Formula; Symmetry; Case; Method; Remark; Result
diamond cubic Si; Fd-3m; As on Si's site next to Zn on Si's site, charge 0, spin 1/2, about Cs symmetry, nucleus: Si with 4 Si at 2.36 to 2.37 Å, 2.36 Å from the atom with the most spin, mean of 2 alike; DD-PBE0 on HSE06 geometries; -; net spin on the atom (in its Voronoi cell) 0.037 electrons
alpha-quartz SiO2; P3221; interstitial Cu, charge +2, spin 1/2, about C1 symmetry, nucleus: Si with 4 O at 1.57 to 1.69 Å, 2.76 Å from the atom with the most spin, the higher in isotropic coupling's size of 2 such; r2SCAN on HSE06 geometries; -; net spin on the atom (in its Voronoi cell) -0.001 electrons
4H-silicon carbide; P63mc; substitutional Co on the Si site (Co_{Si}), 4H polytype, charge -1, spin 2, on the hexagonal site of Si, about Cs symmetry, nucleus: Si with 4 C at 1.85 to 1.90 Å, 3.07 Å from the atom with the most spin, mean of 3 alike; PBEsol on HSE06 geometries; "the ground state is unsure; not a gapped ground state in this method"; net spin on the atom (in its Voronoi cell) 0.029 electrons
β-silicon nitride; -; substitutional C on the Si site (C_{Si}), charge +1, spin 1/2, about Cs symmetry, nucleus: Si with 4 N at 1.72 to 1.73 Å, 1.72 Å from the atom with the most spin; PBEsol on HSE06 geometries; -; net spin on the atom (in its Voronoi cell) 0.012 electrons
m-hafnium oxide; -; Hf interstitial (Hf_{i}), charge +1, spin 1/2, about C1 symmetry, nucleus: Hf with 7 O at 2.11 to 2.47 Å and 2 Hf at 2.56 to 2.72 Å, part of the defect and with the most spin; DFT-HSE06; -; "net spin on the atom (in its Voronoi cell) 0.346 electrons; net s spin on the atom (in its PAW sphere) 0.006 electrons; net p spin on the atom (in its PAW sphere) 0.010 electrons; net d spin on the atom (in its PAW sphere) 0.252 electrons"
zinc-blende Si0.5Ge0.5; -; B in an interstitial position (B_{i}), an ordered alloy, charge 0, spin 1/2, about Cs symmetry, nucleus: Si with 1 B at 1.95 Å and 3 Ge at 2.38 to 2.45 Å, 3.31 Å from the atom with the most spin; DFT-HSE06; this charge is never the stable one; "net spin on the atom (in its Voronoi cell) 0.021 electrons; net s spin on the atom (in its PAW sphere) 0.008 electrons; net p spin on the atom (in its PAW sphere) 0.006 electrons; net d spin on the atom (in its PAW sphere) 0.001 electrons"